| compound | space group | theory | mean atomic volume [Å^3/atom] |
|---|---|---|---|
| PbGeTi₂O₆ | I4mm | vdW-DF | 14.6 |
| PbSnSTe | R3m | SevenNet-l3i5 (machine-learned potential) | 29.6 |